* ordered Mg0.5Cd0.5S [P-4m2, No. 115]: DFT-HSE06 (remark: doubtful: it includes the strain energy of another functional's geometry) enthalpy of mixing ΔH_mix from the F-43m end members MgS and CdS 0.270 meV atom⁻¹